DFT results

Compound; Symmetry; Functional; Near-Fermi-level density of states (DOS, window half-width ≈ 0.2 eV) [states/eV per atom]; Spin polarization near EF [%]; Largest on-site spin moment [μ_B]
Co3PdNi4; Cm; PBEsol; 1.150; -73.15; 1.773